| crystal | symmetry | functional | remark | formation enthalpy [eV atom⁻¹] |
|---|---|---|---|---|
| GaNa4I5 | I4/m | MACE-MPA-0 (machine-learned potential) | - | -1.22 |
| CoIr2NiSi2 | I-4 | r²SCAN+rVV10 | - | -0.37 |
| ZnSr2BaTe4 | P2/m | rMS-RPBEl | - | -1.26 |
| CuCo2Nb | Fm-3m | SevenNet-0 (machine-learned potential) | - | -0.04 |
| ZnCdMg2SeS3 | Pm | r2SCAN meta-GGA | - | -1.22 |
| VW2Si6 | Fmmm | r2SCAN meta-GGA | - | -0.35 |
| Cd2PbSnSeTe3 | Pm | BEEF-vdW | - | -0.38 |
| GaHfS | P4/nmm | HSE06 hybrid DFT | doubtful: it includes the strain energy of another functional's geometry | -1.11 |
| SnGaV4 | P4/mmm | DFT (PBEsol) | - | -0.18 |
| NiAu3In8 | Pm-3m | r2SCAN meta-GGA | - | -0.28 |
| Nb2SiSb3 | P-4m2 | DFT (PBEsol) | - | -0.27 |
| TaIrCoAl | P4mm | r2SCAN meta-GGA | - | -0.58 |
| PtHfS3Se | Cm | rVV10 | doubtful: it relaxed to a cell whose proportions differ from the given one's by over 8% | -1.04 |
| AlSc2Rb3Sb3H3 | R3 | DFT-LDA | - | -0.45 |
| Ca2SiS4 | Ama2 | r²SCAN+D3(BJ) | doubtful: it includes the strain energy of another functional's geometry | -1.83 |
| Zn2RuSc2 | I4/mmm | PET-OMat-S (machine-learned potential) | - | -0.43 |
| IrSc2Mg | Fm-3m | RPA@r²SCAN | - | -0.56 |
| InAlBP3 | Cm | DFT (PBEsol) | - | -0.23 |
| BaPbPtO3 | C2/m | r²SCAN+rVV10 | - | -1.57 |
| Al5CuPt2 | Pm | BEEF-vdW | - | -0.50 |
| InRu2Y3 | P4/mmm | HSE06 hybrid DFT | - | -0.55 |
| Sr2CdSb2 | Cmc21 | DFT-LDA | doubtful: it includes the strain energy of another functional's geometry | -0.86 |
| Ga3AlIn2P6 | P1 | SCAN+rVV10 | - | -0.44 |
| TiAg5 | P-62m | r2SCAN meta-GGA | - | 0.09 |
| MgCa2SrO4 | Cmmm | DFT-LDA | doubtful: it includes the strain energy of another functional's geometry | -3.16 |
| Ta2GaB | P63/mmc | DFT (PBEsol) | - | -0.52 |
| ZnLuLi | P-62m | r²SCAN+SOC | - | -0.17 |
| ZnIrSr | P-6m2 | mBEEF | - | -0.17 |
| HgAgCsSe2 | I-4m2 | r2SCAN meta-GGA | - | -0.64 |
| Ru2TbB2 | I4/mmm | DFT (PBEsol) | - | -0.46 |
| PdPt | P-6m2 | AM05 | - | 0.01 |
| CaHf2Ir2 | I4/mmm | r2SCAN meta-GGA | - | -0.83 |